crystal & space group & case & method & result \\
\hline
Ag6SnBi & P4/mmm & - & r²SCAN & electronic density of states near the Fermi level (within about 0.4 eV) 0.274 states/eV per atom \\
LaPb & I41/amd & - & GGA-PBEsol & calculated bandgap energy 0.00 eV \\
Co7Ti4Ge6 & #229 & neutral vacant Ge site (VGe), 34-site supercell & GGA-PBEsol & electronic density of states near the Fermi level (within about 0.4 eV) 0.689 states/eV per atom \\
Ru6CoAg & P4/mmm & Au substituting for Co, 1 in 4 & LDA (VWN) & electronic density of states near the Fermi level (within about 0.4 eV) 1.363 states/eV per atom \\